First-principles data

At the MACE-MPA-0 (machine-learned potential) level, ordered MgGe₀.₅Si₀.₅O₃ in R3, no. 146 shows a shear modulus (Hill average) of 105.6 GPa, a Young's modulus (Hill average) of 263.9 GPa, an elastic constant C11 of 372.1 GPa, an elastic constant C12 of 131.6 GPa, an elastic constant C13 of 70.49 GPa and an elastic constant C33 of 309.6 GPa.
According to GFN1-xTB (tight binding), SnSi5 in P3m1 has a shear modulus (Hill average) of 37.29 GPa, a Young's modulus (Hill average) of 96.12 GPa, an elastic constant C11 of 129.5 GPa, an elastic constant C12 of 48.68 GPa, an elastic constant C13 of 43.68 GPa and an elastic constant C33 of 152.9 GPa.
According to MACE-MPA-0 (machine-learned potential), ordered ZnS₀.₈Se₀.₂ in Cm, no. 8 has a shear modulus (Hill average) of 30.25 GPa, a Young's modulus (Hill average) of 78.99 GPa, a Poisson's ratio (Hill average) of 0.306, a longitudinal speed of sound in a polycrystal of 5.044 km/s, a transverse speed of sound in a polycrystal of 2.668 km/s and an elastic Debye temperature of 322.5 K.
At the PET-OMat-S (machine-learned potential) level, Ta₆C₅ in C2/m, no. 12 shows a shear modulus (Hill average) of 152.1 GPa, a Young's modulus (Hill average) of 382.4 GPa, a Poisson's ratio (Hill average) of 0.258, a longitudinal speed of sound in a polycrystal of 5.713 km/s, a transverse speed of sound in a polycrystal of 3.265 km/s and an elastic Debye temperature of 470.2 K.